First-principles data

| Formula | Symmetry | Case | Method | Remark | Surface energy [J/m2] |
|---|---|---|---|---|---|
| (111)-oriented KTl$_2$ScF$_6$ surface | #225 | - | r2SCAN | perhaps lowered by a distortion | 0.23 |
| (20$\bar{1}$)-oriented Bi$_{14}$O$_{16}$(SO$_2$)(SO$_4$)$_4$ surface | #5 | - | r2SCAN+rVV10 | - | 0.51 |
| (130)-oriented Sn$_4$S$_5$ surface | #87 | - | r2SCAN | - | 0.03 |
| (110)-oriented Al$_2$SiSe surface | #122 | - | r2SCAN+rVV10 | - | 0.90 |
| ThSi | Pnma | (001) surface | r2SCAN | - | 1.13 |
| HfNi4As2 | P42/mnm | (201) surface, no spin | r2SCAN | - | 1.57 |
| (110)-oriented Rb$_2$Pb$_2$O$_3$ surface | #199 | - | r2SCAN | may be polar | 0.46 |
| (110)-oriented Mn$_5$Co$_3$ surface | #123 | - | r2SCAN | - | 2.19 |
| (311)-oriented Lu$_6$Mn$_{23}$ surface | #225 | - | r2SCAN | - | 1.82 |
| (201)-oriented Zn$_2$Sn$_2$AsP$_3$ surface | #5 | - | r2SCAN | - | 0.84 |
| (101)-oriented CoIr$_5$ surface | #65 | - | r2SCAN | - | 2.90 |
| (010)-oriented GdCoAl$_4$ surface | #63 | - | r2SCAN | - | 1.51 |
| (411)-oriented NbRh$_4$Pt$_4$ surface | #139 | - | r2SCAN | - | 2.30 |
| (010)-oriented Rb$_2$S surface | #62 | - | r2SCAN | - | 0.28 |
| (HI)(I$_2$) | #14 | (31$\bar{2}$) slab | r2SCAN+rVV10 | - | 0.17 |
| (101)-oriented Sc$_6$MgNi$_2$ surface | #71 | NSP calculation | r2SCAN | - | 1.29 |